Simulation summary

## MnFeGa [I4mm]
r2SCAN results
remark: doubtful: it relaxed to a cell whose proportions differ from the given one's by over 8%
stiffness matrix element C12: 33.87 GPa
stiffness matrix element C13: 74.59 GPa
stiffness matrix element C33: 172.8 GPa
stiffness matrix element C44: 73.27 GPa
maximum spin magnetic moment on a single atom: 3.768 μB
VRH Poisson's ratio: 0.275

## Co2PdNi [P-6m2]
r2SCAN results
stiffness matrix element C12: 190.8 GPa
stiffness matrix element C13: 122.5 GPa
stiffness matrix element C33: 359.8 GPa
stiffness matrix element C44: 55.51 GPa
maximum spin magnetic moment on a single atom: 2.040 μB
VRH Poisson's ratio: 0.346

## CoFeTaTi [F-43m]
PBEsol results
stiffness matrix element C12: 163.7 GPa
stiffness matrix element C44: 70.43 GPa
maximum spin magnetic moment on a single atom: 1.035 μB
VRH Poisson's ratio: 0.348
polycrystalline longitudinal elastic wave velocity vl: 5.390 km s⁻¹
polycrystalline transverse sound velocity: 2.604 km s⁻¹

## AgCo3 [P-6m2]
r2SCAN results
stiffness matrix element C12: 138.3 GPa
stiffness matrix element C13: 103.3 GPa
stiffness matrix element C33: 271.2 GPa
stiffness matrix element C44: 49.98 GPa
maximum spin magnetic moment on a single atom: 1.968 μB
VRH Poisson's ratio: 0.334

## CoFePt2 [I4/mmm]
PBEsol results
stiffness matrix element C12: 213.7 GPa
stiffness matrix element C13: 176.6 GPa
stiffness matrix element C33: 349.5 GPa
stiffness matrix element C44: 138.9 GPa
maximum spin magnetic moment on a single atom: 3.005 μB
VRH Poisson's ratio: 0.290

## MnNiSn [F-43m]
PBEsol results
stiffness matrix element C12: 82.06 GPa
stiffness matrix element C44: 44.49 GPa
maximum spin magnetic moment on a single atom: 3.262 μB
VRH Poisson's ratio: 0.324
polycrystalline longitudinal elastic wave velocity vl: 4.631 km s⁻¹
polycrystalline transverse sound velocity: 2.362 km s⁻¹

## MgMnPtRh [F-43m]
PBEsol results
stiffness matrix element C12: 129.4 GPa
stiffness matrix element C44: 105.3 GPa
maximum spin magnetic moment on a single atom: 3.613 μB
VRH Poisson's ratio: 0.295
polycrystalline longitudinal elastic wave velocity vl: 4.886 km s⁻¹
polycrystalline transverse sound velocity: 2.633 km s⁻¹

## AlCoIrPt [P4mm]
PBEsol results
stiffness matrix element C12: 97.71 GPa
stiffness matrix element C13: 203.0 GPa
stiffness matrix element C33: 312.7 GPa
stiffness matrix element C44: 124.4 GPa
maximum spin magnetic moment on a single atom: 1.898 μB
VRH Poisson's ratio: 0.308

## CoMoRh2 [I4/mmm]
PBEsol results
stiffness matrix element C12: 226.1 GPa
stiffness matrix element C13: 202.2 GPa
stiffness matrix element C33: 441.5 GPa
stiffness matrix element C44: 173.1 GPa
maximum spin magnetic moment on a single atom: 1.292 μB
VRH Poisson's ratio: 0.278

## RuSnTiV [F-43m]
PBEsol results
stiffness matrix element C12: 137.6 GPa
stiffness matrix element C44: 103.8 GPa
maximum spin magnetic moment on a single atom: 2.266 μB
VRH Poisson's ratio: 0.295
polycrystalline longitudinal elastic wave velocity vl: 5.881 km s⁻¹
polycrystalline transverse sound velocity: 3.170 km s⁻¹

## FeNiTe [P-3m1]
rVV10 results
stiffness matrix element C12: 80.49 GPa
stiffness matrix element C13: 19.73 GPa
stiffness matrix element C33: 55.44 GPa
stiffness matrix element C44: 13.95 GPa
VRH Poisson's ratio: 0.324

## Ni3Pd [P4/mmm]
PBEsol results
stiffness matrix element C12: 128.6 GPa
stiffness matrix element C13: 184.7 GPa
stiffness matrix element C33: 267.9 GPa
stiffness matrix element C44: 130.2 GPa
maximum spin magnetic moment on a single atom: 0.690 μB
VRH Poisson's ratio: 0.319